Simulation summary

rock-salt MgO, N-for-O substitution adjacent to a vacant Mg site (N(O)–Va(Mg)), charge 0, spin 1/2, about Cs symmetry, nucleus: Mg with 5 O at 2.03 to 2.16 Å and 1 N at 2.21 Å, 2.21 Å from the atom with the most spin, mean of 2 alike by PBEsol on HSE06 geometries (remark: this charge is never the stable one) → e²qQ/h for ²⁵Mg 3.01 MHz, net unpaired spin inside the atomic Voronoi polyhedron -0.001 electrons